[PBE0-D3(BJ)//ωB97X-D3(BJ)] gas-phase dissociative ionization e⁻ + GaMe2(CF3) → GaMe(CF3)⁺ + CH3 + 2 e⁻ (remark: not checked against measurements): thermochemical threshold at 0 K = 10.13 eV
[r2SCAN-D4//ωB97X-D3(BJ)] gas-phase dissociative ionization e⁻ + 1,4-C6H4(NH2)2 → C6H6N (SMILES Nc1cc[c]cc1) + NH2⁺ + 2 e⁻, parent molecule: 1,4-diaminobenzene: thermochemical threshold at 0 K = 15.20 eV
[r2SCAN-D4//ωB97X-D3(BJ)] the gas-phase dissociative ionization e⁻ + EtCOMe → CH3CH2CO + CH3⁺ + 2 e⁻, parent molecule: 2-butanone: thermochemical threshold at 0 K = 13.45 eV
[CCSD(T)//ωB97X-D3(BJ)] gas-phase dissociative ionization e⁻ + MgMe(OH) → Mg(OH) + CH3⁺ + 2 e⁻ (remark: not checked against measurements): thermochemical threshold at 0 K = 12.55 eV
[r2SCAN-D4//ωB97X-D3(BJ)] gas-phase dissociative electron attachment e⁻ + BMe(NEtMe) → B(NEtMe) + CH3⁻ (remark: not checked against measurements): thermochemical threshold at 0 K = 3.21 eV
[ωB97M-V//ωB97X-D3(BJ)] gas-phase dissociative ionization e⁻ + Hhfac → hfac⁺ (rearranged) + H + 2 e⁻, parent molecule: hexafluoroacetylacetone (enol), hfac: the neutral radical of the hexafluoroacetylacetonato ligand: thermochemical threshold at 0 K = 14.17 eV
[r2SCAN-D4//ωB97X-D3(BJ)] gas-phase dissociative ionization e⁻ + WCl5(PMe3) → WCl4(PMe3)⁺ + Cl + 2 e⁻ (remark: not checked against measurements): thermochemical threshold at 0 K = 10.02 eV
[PBE0-D3(BJ)//ωB97X-D3(BJ)] gas-phase dissociative electron attachment e⁻ + SnMe2Br2 → SnMe2Br⁻ + Br (remark: not checked against measurements): thermochemical threshold at 0 K = 1.19 eV
[PBE0-D3(BJ)//ωB97X-D3(BJ)] the gas-phase dissociative electron attachment e⁻ + CF3Cl → CF2Cl + F⁻ (remark: not checked against measurements): thermochemical threshold at 0 K = 1.87 eV
[r2SCAN-D4//ωB97X-D3(BJ)] dissociative attachment of a free electron to GaF(OH)2 (gas phase, products Ga(OH)2⁻ and F) (remark: not checked against measurements): thermochemical threshold at 0 K = 3.30 eV
[r2SCAN-D4//ωB97X-D3(BJ)] reaction CCl2I2(g) + e⁻ → CCl2I(g) + I⁻(g) (remark: not checked against measurements): thermochemical threshold at 0 K = -1.62 eV
[ωB97M-V//ωB97X-D3(BJ)] gas-phase dissociative ionization e⁻ + iPr → C3H6⁺ + H + 2 e⁻, parent molecule: isopropyl radical (remark: not checked against measurements): thermochemical threshold at 0 K = 10.98 eV
[CCSD(T)//ωB97X-D3(BJ)] gas-phase dissociative electron attachment e⁻ + ZrCl2(OEt) → ZrCl2⁻ + OEt (remark: not checked against measurements; a structure keeps a stray imaginary mode): thermochemical threshold at 0 K = 3.85 eV
[B2GP-PLYP-D3(BJ)//ωB97X-D3(BJ)] the gas-phase dissociative electron attachment e⁻ + GeHMeCl → GeMeCl⁻ + H (remark: not checked against measurements): thermochemical threshold at 0 K = 0.81 eV
[B2GP-PLYP-D3(BJ)//ωB97X-D3(BJ)] reaction SbCl2I(g) + e⁻ → SbCl2(g) + I⁻(g) (remark: not checked against measurements): thermochemical threshold at 0 K = -0.74 eV
[r2SCAN-D4//ωB97X-D3(BJ)] the gas-phase dissociative ionization e⁻ + SnCp(OH) → SnCp⁺ + OH + 2 e⁻ (remark: not checked against measurements): thermochemical threshold at 0 K = 9.18 eV
[r2SCAN-D4//ωB97X-D3(BJ)] the gas-phase dissociative electron attachment e⁻ + BHI2 → BHI⁻ + I (remark: not checked against measurements): thermochemical threshold at 0 K = 2.52 eV
[B2GP-PLYP-D3(BJ)//ωB97X-D3(BJ)] gas-phase dissociative ionization e⁻ + ZnMe(iBu) → ZnMe + iBu⁺ (rearranged) + 2 e⁻ (remark: not checked against measurements): thermochemical threshold at 0 K = 9.40 eV
[PBE0-D3(BJ)//ωB97X-D3(BJ)] gas-phase dissociative ionization e⁻ + AsH2Et → AsHEt + H⁺ + 2 e⁻ (remark: not checked against measurements): thermochemical threshold at 0 K = 16.65 eV
[CCSD(T)//ωB97X-D3(BJ)] dissociative attachment of a free electron to SrCl2 (gas phase, products SrCl⁻ and Cl) (remark: not checked against measurements): thermochemical threshold at 0 K = 3.61 eV
[ωB97M-V//ωB97X-D3(BJ)] reaction MoCl3(g) + e⁻ → MoCl2(g) + Cl⁻(g) (remark: not checked against measurements): thermochemical threshold at 0 K = 0.35 eV
[B2GP-PLYP-D3(BJ)//ωB97X-D3(BJ)] SnH⁺ + NH2⁻ channel in the electron-impact ion-pair dissociation of gas-phase SnH(NH2) (remark: not checked against measurements): thermochemical threshold at 0 K = 9.81 eV
[PBE0-D3(BJ)//ωB97X-D3(BJ)] gas-phase reaction e + IrCl3Br → IrCl2Br + Cl⁺ + 2e (remark: not checked against measurements; a ground state's spin is unsure): thermochemical threshold at 0 K = 15.29 eV
[ωB97M-V//ωB97X-D3(BJ)] dipolar dissociation (DD) channel e⁻ + WO(OH)2 → O⁻ + [W(OH)2]⁺ + e⁻ (gas phase) (remark: not checked against measurements): thermochemical threshold at 0 K = 13.11 eV